{"formula": "InGa7O11F2", "sg": "C2/m", "xc": "r2SCAN", "volume [Å³ per atom]": 11.0}
{"formula": "La5Cu3GaSi4BrF", "sg": "R-3m", "xc": "r2SCAN+rVV10", "volume [Å³ per atom]": 22.3}
{"formula": "HfTi3N2", "sg": "Amm2", "xc": "r2SCAN+rVV10", "volume [Å³ per atom]": 13.0}
{"formula": "Ba2Ca2Ni13", "sg": "R-3m", "xc": "r2SCAN", "volume [Å³ per atom]": 19.6}